First-principles data

The selenium vacancy in monoclinic Ba2SiSe4 [P21/m] (4f site at (0.01, 0.51, 0.28)) was studied in r2SCAN+rVV10 with HSE06 band edges (remark: further charges may be stable), where its luminescence band width at 300 K for capture of an electron by the defect with charge +1 equals 0.55 eV.
Within r2SCAN with HSE06 band edges, an oxygen interstitial in triclinic Al3GaO6 [P-1] (remark: further charges may be stable) is found to have a free-to-bound emission linewidth at 300 K (hole capture in charge state -1) of 0.84 eV.
Te vacancy in Ba5SnTe6 [C2/m] (site 4i at 0.26 0 0.74) was studied in r2SCAN+rVV10 with HSE06 band edges (remark: further charges may be stable), where its free-to-bound emission linewidth at 300 K (hole capture in charge state +1) equals 0.37 eV.
Substitutional niobium on the titanium site in monoclinic Ti4Lu2O11 [C2/c] (8f lattice site located at 0.03, 0.48, 0.4) was studied in r2SCAN with HSE06 band edges, where its free-to-bound emission linewidth at 300 K (hole capture in charge state 0) equals 0.65 eV.